Simulation summary

| Formula | Method | Remark | Shortest bond from adsorbate Si to surface Cu [Å] | Longest C-C bond length within the adsorbate [Å] | Longest C-O bond length within the adsorbate [Å] | O-Si bond length within the adsorbate [Å] |
|---|---|---|---|---|---|---|
| Cu(111) with adsorbed SiOC(CH3)(CHC(CH3)(O)) | rev-vdW-DF2 | some starts fell apart, so it may be short-lived | 2.23 | 1.50 | 1.35 | 1.68 |